Within DFT-HSE06, a (1 1 0) slab of MnSn₂Te₄ in C2/m (11.7 Å thick film) is found to have a near-Fermi-level density of states (DOS, window half-width ≈ 0.2 eV) of 0.363 states/eV per atom, a DOS spin polarization near E_F of -1.48 % and a maximum spin magnetic moment on a single atom of 4.356 μ_B.

Within DFT-HSE06, AgAuSc in P4/mmm is found to have a near-Fermi-level density of states (DOS, window half-width ≈ 0.2 eV) of 0.275 states/eV per atom.

The (010) surface of Ti2Ta4Nb in P-1 (18.3 Å film) was studied in DFT-HSE06, where its near-Fermi-level density of states (DOS, window half-width ≈ 0.2 eV) equals 0.972 states/eV per atom.

Within DFT-HSE06, V5Cr in Cmmm is found to have a near-Fermi-level density of states (DOS, window half-width ≈ 0.2 eV) of 0.908 states/eV per atom.

A (1 0 1) slab of ZrSc₂Mg₂ in I4/mmm (9.5 Å thick film) was studied in DFT-r2SCAN, where its near-Fermi-level density of states (DOS, window half-width ≈ 0.2 eV) equals 0.910 states/eV per atom.

Within SOGGA, InAuHf in I4/mmm is found to have a near-Fermi-level density of states (DOS, window half-width ≈ 0.2 eV) of 0.298 states/eV per atom.

Within DFT-PBEsol, the (100) surface of BaSr2RhO5 in Immm (5.7 Å film) is found to have a near-Fermi-level density of states (DOS, window half-width ≈ 0.2 eV) of 0.582 states/eV per atom, a DOS spin polarization near E_F of -70.66 % and a maximum spin magnetic moment on a single atom of 1.155 μ_B.

Within DFT-PBEsol, a (112̄0) slab of VLa₂MgO₆ in R3̄ (11.1 Å thick film) is found to have a near-Fermi-level density of states (DOS, window half-width ≈ 0.2 eV) of 0.368 states/eV per atom and a DOS spin polarization near E_F of 100 %.

Within DFT (LDA), a (0 1 0) slab of AlGa₄In in C2/m (9.6 Å thick film) (remark: doubtful) is found to have a near-Fermi-level density of states (DOS, window half-width ≈ 0.2 eV) of 0.343 states/eV per atom.

Within r²SCAN+SOC, a (1 0 0) slab of ordered WGe₀.₅Si₁.₅ in P2₁/m (9.1 Å thick film) is found to have a near-Fermi-level density of states (DOS, window half-width ≈ 0.2 eV) of 0.413 states/eV per atom.

Within DFT-r2SCAN, the (110) surface of Y5InAl4 in P4/mmm (7.6 Å film) is found to have a near-Fermi-level density of states (DOS, window half-width ≈ 0.2 eV) of 0.943 states/eV per atom.

A slab cut parallel to the (100) plane of TiY₈ (~10 Å thick ({110} of the parent cubic lattice), outermost Y replaced by Sc) was studied in v2-sregTM, where its near-Fermi-level density of states (DOS, window half-width ≈ 0.2 eV) equals 2.002 states/eV per atom.

Within r²SCAN+SOC, the (10-10) surface of MgY2Rh3 in P-3m1 (8.1 Å film) is found to have a near-Fermi-level density of states (DOS, window half-width ≈ 0.2 eV) of 0.431 states/eV per atom.

A (1 1 1) slab of NiCo₃ in Pm3̄m (8.0 Å thick film) was studied in rev-vdW-DF2, where its near-Fermi-level density of states (DOS, window half-width ≈ 0.2 eV) equals 1.096 states/eV per atom and its maximum spin magnetic moment on a single atom equals 1.695 μ_B.

The (010) surface of AlCu in P21/m (11.9 Å film) was studied in vdW-DF-C09, where its near-Fermi-level density of states (DOS, window half-width ≈ 0.2 eV) equals 0.314 states/eV per atom.

The (001) surface of Ca3Zn2Si4 in C2/m (16.2 Å film) was studied in HISS, where its near-Fermi-level density of states (DOS, window half-width ≈ 0.2 eV) equals 0.297 states/eV per atom.